Computed values

Compound, Case, Functional, Remark, Fraction of the c-axis ionic permittivity due to the soft mode
"(Ga, H) co-doped anatase TiO2 (1 Ga_Ti + 1 H_i in 16 f.u.)", "lowest arrangement found, stress-free, space group P1, the ideal anatase cell's axes a ≤ b", LDA, the same calculation in r2SCAN+rVV10 missed its lab check, 0.48